Crystal; Symmetry; System; Method; Remark; Result
amorphous ZrO2; -; reaction Zr-O + HCl → Zr-Cl + H-O of one molecule with one Zr-O bond, at one 2.05 Å bond picked as typical, with the attacked Zr bonded to 7 O, and the leaving O to 3 Zr at angles of 98° and 140° to the bond, before the molecule comes; r²SCAN+rVV10; a learned potential made the glass; "Bader charge of the attacked Zr 2.67 e; Bader charge of the leaving O -1.34 e"
Al(CH3CH(CH2)CH3)(Me-amd) adsorbed on Al-terminated θ-CuAl2(001); -; Me-amd: N,N'-dimethylacetamidinate; rev-vdW-DF2; -; "net Bader charge on the adsorbate -1.11 e; work function change on adsorption (one adsorbate per 1.83 nm²) -0.41 eV; highest harmonic wavenumber of the adsorbate 3007 cm-1"
an O vacancy near the interface of amorphous Al2O3 on amorphous In3GaZn2O8; -; 1.4 Å into the amorphous Al2O3 from interface 2, total charge 0, reaction: the O vacancy + H2 → 2 H on its cations; r²SCAN+rVV10; "one path at one site in one model; the reactants have a lower arrangement; not checked against measurements"; "forward barrier 0.67 eV; reaction energy (final less initial state) -1.60 eV"
α-quartz SiO2; P3221; Zr on Si's site next to interstitial H, charge +1; DFT-r2SCAN; -; "Bader charge of O (one atom 3.1 Å from the defect's centre) -1.61 e; Bader charge of O (mean over 3 atoms 3.4 Å from the defect's centre) -1.62 e; Bader charge of Si (one atom 3.6 Å from the defect's centre) 3.22 e; Bader charge of O (one atom 3.6 Å from the defect's centre) -1.62 e; Bader charge of Si (mean over 2 atoms 3.9 Å from the defect's centre) 3.23 e; Bader charge of O (one atom 3.9 Å from the defect's centre) -1.62 e"
gas-phase dissociative electron attachment e⁻ + PMe2(NEt2) → PMe(NEt2)⁻ + CH3; -; -; B2GP-PLYP-D3(BJ)//ωB97X-D3(BJ); not checked against measurements; thermochemical threshold energy at 0 K 2.38 eV
gaseous Ru(OMe)3⁻; -; triplet, anion of: trimethoxoruthenium; ωB97X-D3(BJ); a ground state's spin is unsure; "Hirshfeld charge on the Ru atom 0.31 e; least positive Hirshfeld charge on one methoxo ligand -0.46 e; most positive Hirshfeld charge on one methoxo ligand -0.39 e; Hirshfeld spin population on the Ru atom 1.68; lowest Hirshfeld spin population on one methoxo ligand 0.09; highest Hirshfeld spin population on one methoxo ligand 0.12"
single substitutional Ni impurity in the surface plane of Cu(110); -; -; r²SCAN+rVV10 on rescaled rev-vdW-DF2 geometries; the same calculation in rev-vdW-DF2 missed its lab check on pure metals; "substitution energy (Ni taken from ferromagnetic solid Ni, Cu returned to solid Cu) 0.49 eV; segregation energy (from the like site 3.7 Å deep, negative if this site is favored) 0.48 eV"
structurally amorphous Ir65O35; -; melt-quench model; r²SCAN on PBEsol geometries; "its elements have begun to separate, so it may depend on the cell's size; a learned potential made the glass"; "rough share of the projected density of states at the Fermi level (on Ir) 88 %; rough share of the projected density of states at the Fermi level (on O) 12 %"
alpha-aluminium oxide; -; point defect Rh_i, overall spin moment 0 μB when the defect charge is +3, 1 μB when it is +2, metastable arrangement when it is +2; DD-r²SCAN; such values missed their lab check; "relaxation energy (charge +3, from the geometry of charge +2) 1.65 eV; Huang Rhys factor (charge +3, from the geometry of charge +2) 21; effective phonon energy (charge +3, along the +3/+2 configuration coordinate) 72 meV; relaxation energy (charge +2, from the geometry of charge +3) 1.73 eV; Huang Rhys factor (charge +2, from the geometry of charge +3) 23; effective phonon energy (charge +2, along the +3/+2 configuration coordinate) 68 meV"
ReNbSi; No. 46; r2SCAN cell and atomic positions, with b > a > c; LAK; -; "ballistic conductance per area (across the (001) plane) 0.152 ×10¹⁵ S/m²; ballistic conductance per area (across the (100) plane) 0.185 ×10¹⁵ S/m²; ballistic conductance per area (across the (010) plane) 0.184 ×10¹⁵ S/m²; ballistic conductance per area (across the (110) plane) 0.188 ×10¹⁵ S/m²; ballistic conductance per area (across the (101) plane) 0.185 ×10¹⁵ S/m²; ballistic conductance per area (across the (011) plane) 0.167 ×10¹⁵ S/m²"
amorphous In-Ga-Zn oxide (In:Ga:Zn = 1:3:6); -; "O atom (neighbours Ga at 1.90 Å (which has 3 O), Zn at 1.93 Å (4 O), Zn at 1.99 Å (4 O), Zn at 2.28 Å (5 O); 2.73 Å from the defect) at an O vacancy (charge +1; the missing O was bonded to 2 Ga and 1 Zn; nearest metals Ga at 1.8 Å, Zn at 2.2 Å, Ga at 2.3 Å, Zn at 3.1 Å and Ga at 3.1 Å)"; HSE06 on r²SCAN geometries; "a learned potential made the glass; it may ionize in a larger cell; this form is never the stable one in HSE06"; "net s spin on the atom (in its PAW sphere) 0.009 electrons; net p spin on the atom (in its PAW sphere) 0.053 electrons"
amorphous InGaZnO4 of low density (4.75 g/cm³); -; "Ga atom (neighbours O at 1.81, 1.82, 1.84 and 1.90 Å; nearest metal Ga at 3.08 Å), defect-free, quenched sample 8"; HSE06 ΔSCF on r²SCAN geometries; "not checked against measurements; a learned potential made the glass"; core-level Ga 2p binding-energy shift (relative to its element's mean in the defect-free film) -0.44 eV
ordered Hf0.5Zr0.5O2; No. 4; point defect P_Zr, ordered alloy; DFT-HSE06; -; "distance from the P atom to its nearest neighbour, O (charge +1) 1.56 Å; displacement of the P atom from the lattice site (charge +1) 0.26 Å; distance from the P atom to its nearest neighbour, O (charge -1) 1.64 Å; displacement of the P atom from the lattice site (charge -1) 0.59 Å"
a Ge dangling bond (backed by three O) near the interface of GeO2 on Ge(001); -; 3.6 Å into the amorphous GeO2 from interface 2; HISS; "one site in one model; the same calculation in HSE06 missed its lab check"; transition level above valence band of Ge (0/-1) 0.89 eV
the gas-phase reaction ZnMe(NHtBu) → ZnMe(NH2) + Me2C=CH2; -; -; transition-state theory on ωB97M(2)//PBE0-D3(BJ); not checked against measurements; "log10 of the high-pressure rate constant in s⁻¹ (200 °C) -17.3; log10 of the high-pressure rate constant in s⁻¹ (300 °C) -11.9; log10 of the high-pressure rate constant in s⁻¹ (400 °C) -8.2"
the gas-phase oxidative addition RhCp(CO) + SiH2Cl2 → RhH(SiHCl2)Cp(CO); -; -; PW6B95-D3(BJ)//ωB97X-D3(BJ); the same calculation in ωB97M-V missed its lab check on transition metals' reaction enthalpies; reaction enthalpy at 298 K -219.5 kJ/mol
bare Si(100), with buckled dimers (p(2×2)); -; Si atom (bonded to 2 H and 2 I) of intact adsorbed SiH2I2, coverage 0.85 per nm²; r²SCAN ΔSCF on r²SCAN+rVV10 geometries; "its lab check passed, but had no case like this; at best metastable, as a reacted form is lower"; initial-state part of the Si 2p3/2 shift (relative to the substrate's own line) 2.00 eV
W(110) at a terrace loading of 3.5 Cl/nm²; -; etch step *WOCl2 + *Cl → WOCl3(g) (the W is an adatom, and takes Cl from the terrace), lateral cell area of 1.13 nm²; rev-vdW-DF2//r²SCAN+rVV10; "not checked against measurements; the open-shell product is less sure"; reaction energy (to the separated products) 5.40 eV
amorphous multicomponent oxide with In, Ga and Zn cations in a mole ratio of 1:1:2; -; "Ga atom (bonded to 4 O; 3.52 Å from the defect) at interstitial H (charge -1; as H on metal; nearest metals Zn at 1.7 Å, Ga at 1.7 Å, Zn at 2.9 Å, Zn at 3.0 Å and In at 3.3 Å)"; LAK on r²SCAN geometries; "such values missed their lab check; a learned potential made the glass; usually not the lowest form at this charge; includes a lasting rearrangement of the glass"; quadrupole coupling C_Q of ⁷¹Ga 7.6 MHz
gas-phase ion-pair formation e⁻ + SiMe(NCO) → SiMe⁺ + NCO⁻ + e⁻; -; -; r²SCAN-D4//ωB97X-D3(BJ); not checked against measurements; thermochemical threshold energy at 0 K 8.51 eV
porous organosilicate glass (SiCOH) with a CH3:Si ratio of 2:3 (Si27C18O45H54 model); -; one He atom; rev-vdW-DF2 on r²SCAN+rVV10 geometries; "not checked against measurements; the glass is a bond-switching model; in some cells the top is approximate, as no saddle converged"; "barrier to permeation (highest point of the easiest path through the glass, relative to the free gas, median over 5 cells) -0.02 eV; barrier to diffusion (highest point of the easiest path through the glass, relative to the lowest site, median over 5 cells) 0.02 eV"
a-Si3N4 with 4.3 NH2/nm² and 4.3 NH/nm²; -; "reaction [C2F3O2]* + Hf(NMe2)4 → NMe2* + [C2F3O2]Hf(NMe2)3 (Hf(NMe2)4 = tetrakis(dimethylamido)hafnium) at a full inhibitor layer of CF3COOH (bound by CF3COOH + NH2* → C2O2F3* + NH3; 3.4 per nm²), lateral cell area: 1.16 nm²"; optB88-vdW//r²SCAN+rVV10; "not checked against measurements; an unconfirmed saddle; its edge-sharing tetrahedra may be unusually reactive; one patch of a glass that a learned potential made; the slab has a lower form"; "transition-state energy (relative to the separated reactants) 1.59 eV; activation barrier (from the adsorbed state) 2.70 eV"
the fcc Rh(111) / about 15 Å of melt-quenched TaN / fcc Rh(111) junction; -; the lowest in energy of 3 small samples, listed from the bottom up, close-packed rows parallel, the two leads aligned; DFT-r2SCAN; a learned potential made the glass; "net Bader charge per area of the lower Rh -5.9 e/nm²; net Bader charge per area of the TaN 12.0 e/nm²; net Bader charge per area of the upper Rh -6.1 e/nm²"
amorphous multicomponent oxide with In, Ga and Zn cations in a mole ratio of 3:1:1; -; "Ga atom (bonded to 5 O; 3.70 Å from the defect) at an O vacancy holding one H (charge +1; as H on metal; the missing O was bonded to 1 In and 3 Zn; nearest metals Zn at 2.0 Å, Zn at 2.1 Å, Zn at 2.4 Å, In at 2.5 Å and In at 3.0 Å)"; DFT-r2SCAN; "not checked against measurements; a learned potential made the glass; without the cell's charged background, about 0.2 eV higher per unit of positive charge; with the core hole its sign may differ"; "initial-state Ga 1s binding-energy shift (relative to its element's mean in the defect-free film) -0.18 eV; initial-state Ga 1s binding-energy shift (relative to the same atom without the defect) 0.06 eV"
Janus H-WSTe monolayer (Te-W-S, S facing up) on a single WSe2 layer in AbA BaB registry; -; stacking notation starts at the bottom, capitals mark anions, common in-plane lattice imposed on the layers; HSE06 on r²SCAN+rVV10 geometries; not checked against measurements; "valence band maximum relative to the vacuum above (at Γ) -6.161 eV; share of the valence band maximum on layer 1 from the bottom 3 %; share of the valence band maximum on layer 2 from the bottom 97 %; conduction band minimum relative to the vacuum above (at K) -5.036 eV; share of the conduction band minimum on layer 1 from the bottom 100 %; share of the conduction band minimum on layer 2 from the bottom 0.00 %"
gas-phase dissociation nHexNH2 → CH3CH2CH2CH2CH2CH2NH + H; -; parent molecule: hexylamine; B2GP-PLYP-D3(BJ)//ωB97X-D3(BJ); not checked against measurements; bond dissociation energy at 0 K 4.14 eV
the reaction CH4* → CH3* + H* on Si-terminated hexagonal MoSi2(10-11); -; -; optB88-vdW//rev-vdW-DF2; the same calculation in rev-vdW-DF2 missed its lab check; "activation barrier from the adsorbed reactant 1.54 eV; energy of the transition state relative to the gas-phase reactant 1.34 eV"
aqueous conversion of [MoO2(C6H5O2)2] (octahedral, singlet, ligand bound by 2 phenolic O and 2 phenolic OH, protonated at coordinated phenolic O ×2) to [MoO2(C6H5O2)(C6H6O2)(OH)] (octahedral, singlet, ligand bound by 1 phenolic O and 2 phenolic OH, protonated at coordinated phenolic O ×2 and phenolic O); -; "balanced by liquid water; ligand, in any protonation state: catecholate"; ωB97M-V/SMD//B3LYP-D4 with 12 explicit outer waters and a learned potential's vibrations; "not checked against measurements; unsure by about 10 kJ/mol"; standard Gibbs energy change at 25 °C 23.0 kJ/mol
single Sn atom on unsupported 1H-phase MoS2 monolayer with one substitutional O at an upper-face S site; -; adsorption from the upper side, relaxed; r²SCAN+rVV10; this method missed its lab check; height above the sheet's mid-plane 3.30 Å
Li2CuSn; F-43m; r2SCAN structure; DFT-HSE06; -; "ballistic conductance per area (across the (001) plane) 0.665 ×10¹⁵ S/m²; ballistic conductance per area (across the (110) plane) 0.667 ×10¹⁵ S/m²; ballistic conductance per area (across the (111) plane) 0.685 ×10¹⁵ S/m²"
aluminium nitride; No. 186; ordered alloy with germanium at a site fraction x = 1/8 on the aluminum sublattice, wurtzite phase, neutral Al7GeN8 cell with P3m1 symmetry, sheared on the (10-10) plane in the [-12-10] direction, all other stresses relaxed to zero; HSE06 on r²SCAN geometries; "not checked against measurements; earlier instabilities weren't tested"; ideal shear strength (estimated at r2SCAN's peak strain) 17.1 GPa
gas-phase reaction [Be(OEt)2]2 → 2 Be(OEt)2; -; -; a collision-limit estimate on ωB97M-V//PBE0-D3(BJ); not checked against measurements; "log10 of an upper bound on the high-pressure rate constant in s⁻¹ (200 °C) -4.9; log10 of an upper bound on the high-pressure rate constant in s⁻¹ (300 °C) -0.4; log10 of an upper bound on the high-pressure rate constant in s⁻¹ (400 °C) 2.8"